Simulation summary

With DFT (r2SCAN), we obtain for NaPd3Si2 (Imm2, orthorhombic) a calculated density of 6.76 g cm⁻³, a formation energy ΔE_cp relative to the most competing phases of -68 meV atom⁻¹, an atomization energy per atom of 4.42 eV per atom and an electronic DOS g(E_F) of 0.20 per eV per atom. Experimentally, NaPd3Si2 (Imm2) has a density of 6.68 g/cm³ (orthorhombic, directly measured, not X-ray density).
With r2SCAN+rVV10, we obtain for Pb8Bi9Te9 (Imm2, orthorhombic) a calculated density of 8.70 g cm⁻³, a formation energy ΔE_cp relative to the most competing phases of 35 meV atom⁻¹, an atomization energy per atom of 2.99 eV per atom and an electronic DOS g(E_F) of 0.17 per eV per atom.
With r2SCAN+rVV10, we obtain for KRh6Ga4Te2 (P4/mmm) a calculated density of 8.47 g cm⁻³, a formation energy ΔE_cp relative to the most competing phases of 21 meV atom⁻¹, an atomization energy per atom of 4.75 eV per atom and an electronic DOS g(E_F) of 0.53 per eV per atom.
With DFT (r2SCAN), we obtain for Sc3ZrRh4SbTe3 (P-43m, cubic) a calculated density of 7.64 g cm⁻³, a formation energy ΔE_cp relative to the most competing phases of 17 meV atom⁻¹ and an atomization energy per atom of 5.24 eV per atom.
With r2SCAN+rVV10, we obtain for K3Au (Cmce) a calculated density of 2.75 g cm⁻³, a formation energy ΔE_cp relative to the most competing phases of 40 meV atom⁻¹, an atomization energy per atom of 1.75 eV per atom and an electronic DOS g(E_F) of 0.37 per eV per atom.
Calculations on NdAl3C3 (R3m, rhombohedral) with r2SCAN+rVV10 yield a calculated density of 4.70 g cm⁻³ and a formation energy ΔE_cp relative to the most competing phases of 28 meV atom⁻¹.
Calculations on SrMgTaN3 (Cmcm, orthorhombic) with DFT (r2SCAN) yield a calculated density of 6.63 g cm⁻³, a formation energy ΔE_cp relative to the most competing phases of 15 meV atom⁻¹ and an atomization energy per atom of 5.62 eV per atom.
With DFT (r2SCAN), we obtain for SrRu2Si2 (I4/mmm, tetragonal) a calculated density of 6.26 g cm⁻³, a formation energy ΔE_cp relative to the most competing phases of 23 meV atom⁻¹, an atomization energy per atom of 5.48 eV per atom and an electronic DOS g(E_F) of 0.36 per eV per atom.
Calculations on PaTaC2 (Pnma) with DFT (r2SCAN) yield a calculated density of 13.15 g cm⁻³, a formation energy ΔE_cp relative to the most competing phases of -89 meV atom⁻¹, an atomization energy per atom of 8.11 eV per atom and an electronic DOS g(E_F) of 0.43 per eV per atom.
Calculations on MgPt3 (P63/mmc, hexagonal) with DFT (r2SCAN) yield a calculated density of 16.59 g cm⁻³, a formation energy ΔE_cp relative to the most competing phases of 47 meV atom⁻¹, an atomization energy per atom of 5.27 eV per atom and an electronic DOS g(E_F) of 0.74 per eV per atom.
Calculations on spinel Li2MgTi3O8 with DFT-PBEsol yield a calculated density of 3.52 g cm⁻³ and a formation energy ΔE_cp relative to the most competing phases of 14 meV atom⁻¹.
With r2SCAN+rVV10, we obtain for V2O5·3H2O (C2, monoclinic) a calculated density of 2.20 g cm⁻³, a formation energy ΔE_cp relative to the most competing phases of 49 meV atom⁻¹ and an atomization energy per atom of 4.56 eV per atom. Experimentally, V2O5(H2O)3 (navajoite) has a density of 2.56 g/cm³.
With DFT (r2SCAN), we obtain for TiCuSi (P-62m, hexagonal) a calculated density of 5.65 g cm⁻³, a formation energy ΔE_cp relative to the most competing phases of 25 meV atom⁻¹, an atomization energy per atom of 4.96 eV per atom and an electronic DOS g(E_F) of 0.26 per eV per atom.
With r2SCAN+rVV10, we obtain for Cs2(SH)(SeH) (P4/m) a calculated density of 3.97 g cm⁻³, a formation energy ΔE_cp relative to the most competing phases of 1 meV atom⁻¹ and an atomization energy per atom of 2.93 eV per atom.
Calculations on barium pyroborate (P21, monoclinic) with DFT (r2SCAN) yield a calculated density of 4.37 g cm⁻³, a formation energy ΔE_cp relative to the most competing phases of 5 meV atom⁻¹ and an atomization energy per atom of 6.38 eV per atom.
Calculations on Rb2Nb40Sb11Te4I2 (Imm2) with r2SCAN+rVV10 yield a calculated density of 7.84 g cm⁻³, a formation energy ΔE_cp relative to the most competing phases of 39 meV atom⁻¹, an atomization energy per atom of 5.80 eV per atom and an electronic DOS g(E_F) of 0.40 per eV per atom.